Calculated properties

We ran MACE-MPA-0 (machine-learned potential) on HfZrSi2O8 (C222) and found that its V/N is 11.6 Å3/atom.